Simulation summary

We ran HSE on BaLaTiS4 (space group P4/nmm, no. 129) and found that its largest atomic moment is 0.75 μB, its magnetisation is 0.00 T and its lead of parallel spins over the best other order is -20 meV per magnetic atom. When Fe3GaO4F4 (space group Pm) is calculated with r2SCAN+U, the density is 4.77 g/cm³ and the energy above competing phases is 26 meV/atom. We ran r²SCAN on CuSi2 (space group P-3m1, no. 164) and found that its formation energy is 0.16 eV/atom. When BaInAlSi (space group Pmc21) is calculated with r²SCAN, the formation energy is -0.44 eV/atom.